First-principles data

Formula	Symmetry	Method	Result
Ba2Au6InAl	#12	r2SCAN	average Bader charge of Ba 1.42 e; average Bader charge of Au -0.89 e; average Bader charge of In 0.55 e; average Bader charge of Al 1.97 e
Pd2ZnIn	Fm-3m	r2SCAN	average Bader charge of Pd -0.57 e; average Bader charge of Zn 0.44 e; average Bader charge of In 0.69 e
Pt3Ag4	#12	r2SCAN	average Bader charge of Pt -0.24 e; average Bader charge of Ag 0.18 e
Fe2IrPt9	#123	r2SCAN	average Bader charge of Fe 1.04 e; average Bader charge of Ir 0.14 e; average Bader charge of Pt -0.25 e
LiAlB2O5	C2/c	r2SCAN	average Bader charge of Li 0.91 e; average Bader charge of Al 2.58 e; average Bader charge of B 2.43 e; average Bader charge of O -1.67 e
C14H11N5	#2	r2SCAN+rVV10	average Bader charge of C 0.40 e; average Bader charge of H 0.08 e; average Bader charge of N -1.29 e
PdF3	#167	r2SCAN	average Bader charge of Pd 1.66 e; average Bader charge of F -0.55 e
La2YPd9	#123	r2SCAN	average Bader charge of La 1.47 e; average Bader charge of Y 1.74 e; average Bader charge of Pd -0.52 e
CsPO2Cl2	#62	r2SCAN	average Bader charge of Cs 0.92 e; average Bader charge of P 3.40 e; average Bader charge of O -1.51 e; average Bader charge of Cl -0.64 e
Cu2P3O10	#11	r2SCAN	average Bader charge of Cu 1.49 e; average Bader charge of P 3.89 e; average Bader charge of O -1.46 e
CoRu4Ir	#38	r2SCAN	average Bader charge of Co 0.21 e; average Bader charge of Ru 0.04 e; average Bader charge of Ir -0.36 e
Y6CoRh2	#14	r2SCAN	average Bader charge of Y 1.23 e; average Bader charge of Co -2.15 e; average Bader charge of Rh -2.62 e
Sc4Ir7Ge6	#229	r2SCAN	average Bader charge of Sc 1.70 e; average Bader charge of Ir -1.02 e; average Bader charge of Ge 0.06 e
Ca4SbAs2	#122	r2SCAN+rVV10	average Bader charge of Ca 1.39 e; average Bader charge of Sb -1.77 e; average Bader charge of As -1.89 e
InGaS3	#1	r2SCAN+rVV10	average Bader charge of In 1.40 e; average Bader charge of Ga 1.31 e; average Bader charge of S -0.90 e
Na2ZnSnO4	P2/m	r2SCAN	average Bader charge of Na 0.87 e; average Bader charge of Zn 1.31 e; average Bader charge of Sn 2.46 e; average Bader charge of O -1.38 e
Pa2Br8Cl	#12	r2SCAN+rVV10	average Bader charge of Pa 2.40 e; average Bader charge of Br -0.52 e; average Bader charge of Cl -0.66 e
Na2Ce(CO3)(PO4)	#11	r2SCAN+U	average Bader charge of Na 0.91 e; average Bader charge of Ce 2.22 e; average Bader charge of C 2.36 e; average Bader charge of P 3.85 e; average Bader charge of O -1.46 e
BaMgZn2F8	P-1	r2SCAN	average Bader charge of Ba 1.75 e; average Bader charge of Mg 1.80 e; average Bader charge of Zn 1.49 e; average Bader charge of F -0.82 e
Y3CoAg	#2	r2SCAN	average Bader charge of Y 1.30 e; average Bader charge of Co -2.11 e; average Bader charge of Ag -1.78 e
Cu4AgAu5	#123	r2SCAN	average Bader charge of Cu 0.37 e; average Bader charge of Ag 0.20 e; average Bader charge of Au -0.33 e
Cs2SrMgF6	#123	r2SCAN	average Bader charge of Cs 0.91 e; average Bader charge of Sr 1.69 e; average Bader charge of Mg 1.80 e; average Bader charge of F -0.88 e
Rb2LiMnBr5	#36	r2SCAN+U+rVV10	average Bader charge of Rb 0.84 e; average Bader charge of Li 0.89 e; average Bader charge of Mn 1.36 e; average Bader charge of Br -0.79 e
Li2PaPt2	R-3m	r2SCAN	average Bader charge of Li 0.84 e; average Bader charge of Pa 1.79 e; average Bader charge of Pt -1.74 e
RbK2PtO2	#58	r2SCAN	average Bader charge of Rb 0.81 e; average Bader charge of K 0.80 e; average Bader charge of Pt -0.04 e; average Bader charge of O -1.18 e
Y4AgO7	#12	r2SCAN	average Bader charge of Ag 0.84 e; average Bader charge of Y 2.21 e; average Bader charge of O -1.38 e
SrBiF6	#166	r2SCAN+rVV10	average Bader charge of Sr 1.78 e; average Bader charge of Bi 2.54 e; average Bader charge of F -0.72 e
ZrTa3Ru4	Pmmm	r2SCAN	average Bader charge of Zr 1.51 e; average Bader charge of Ta 1.19 e; average Bader charge of Ru -1.27 e
FrBi2F7	#65	r2SCAN	average Bader charge of Fr 0.95 e; average Bader charge of Bi 2.28 e; average Bader charge of F -0.79 e
KLi2MnBr6	P-1	r2SCAN+U+rVV10	average Bader charge of K 0.86 e; average Bader charge of Li 0.91 e; average Bader charge of Mn 1.45 e; average Bader charge of Br -0.69 e
Ra2InO3Br	#129	r2SCAN	average Bader charge of Ra 1.58 e; average Bader charge of In 1.82 e; average Bader charge of O -1.40 e; average Bader charge of Br -0.78 e
Sc4MgRh2Ga	#166	r2SCAN	average Bader charge of Sc 1.46 e; average Bader charge of Mg 1.30 e; average Bader charge of Rh -2.91 e; average Bader charge of Ga -1.32 e